Simulation summary

DFT (r2SCAN) run on F4Hf (P2_1/c), at 300 K finished: frequency below which heat is carried (50%) = 59 cm-1, frequency below which heat is carried (90%) = 159 cm-1